Calculations on monoclinic NiCo₂Ru (space group Cm) with r²SCAN (remark: doubtful: it includes the strain energy of another functional's geometry) yield a formation energy from the elements of 0.15 eV/atom.
Calculations on triclinic NiRhVTa₅ (space group P1) (P1-type order, 58% pairs of dissimilar atoms) with r2SCAN+rVV10 (remark: doubtful: it includes the strain energy of another functional's geometry) yield a formation energy from the elements of -0.19 eV/atom.
With PET-OMAD-S (machine-learned potential), we obtain for CaPdIn6 (space group P4/mmm) a formation energy from the elements of -0.30 eV/atom.
With RPA@r2SCAN, we obtain for tetragonal NiRu₂W (space group P4/mmm) a formation energy from the elements of 0.00 eV/atom.
Calculations on Mg2SiS4 (space group P-3m1) with GGA-PBEsol yield a formation energy from the elements of -1.15 eV/atom.
With rev-vdW-DF2, we obtain for monoclinic Sn₄HfS₈Se₂ (space group C2/m) a formation energy from the elements of -0.68 eV/atom.
Calculations on monoclinic ZnMgPb₂Se₄ (space group Pm) with DFT-LDA (remark: doubtful: it includes the strain energy of another functional's geometry) yield a formation energy from the elements of -0.57 eV/atom.
With SOGGA, we obtain for trigonal Lu₂S₂Te (space group P-3m1) a formation energy from the elements of -1.72 eV/atom.
With HSE, we obtain for trigonal Fe₂RuBa₃Se₉ (space group P-3m1) (remark: doubtful) a formation energy from the elements of -0.91 eV/atom.
With r²SCAN, we obtain for trigonal Y₂SrS₃ (space group P-3m1) (P3m1-type order, 33% pairs of dissimilar atoms) a formation energy from the elements of -2.33 eV/atom.
Calculations on Hf4S5Te3 (space group P3m1) with SevenNet-0 (machine-learned potential) (remark: doubtful: it includes the strain energy of another functional's geometry) yield a formation energy from the elements of -1.27 eV/atom.
Calculations on monoclinic Cd₂MgSSe₂ (space group Cm) with PET-OMat-S+D3(BJ) (machine-learned potential) yield a formation energy from the elements of -0.83 eV/atom.